Ga3PtSc4 (space group Pmm2) by r2SCAN -> calculated Eg 0.00 eV
AsF10H2Tl (space group P2_1/c) by HSE06 -> calculated Eg 3.95 eV
Ca3Cu4Si2 (space group C2/m) by r2SCAN -> calculated Eg 0.00 eV
BiBr6RbTl (space group P312) by r2SCAN+rVV10 -> calculated Eg 0.25 eV
CoCuS4Sn (space group Imma) by HSE06 -> calculated Eg 1.39 eV
IrMg2 (space group I4/mmm) by r2SCAN -> calculated Eg 0.00 eV
Na4Pa3NpN8 (space group R-3m) by HSE06 -> calculated Eg 2.18 eV
C13H18BrNO2 (space group P-1) by r2SCAN+rVV10 -> calculated Eg 3.06 eV
FeNb3Ta4 (space group P4/mmm) by r2SCAN -> calculated Eg 0.00 eV
SrCaNF (space group R3m) by HSE06 -> calculated Eg 2.73 eV
PbPo4Sn3 (space group Cmmm) by HSE06 -> calculated Eg 0.00 eV
CLa3O2 (space group Immm) by r2SCAN -> calculated Eg 0.00 eV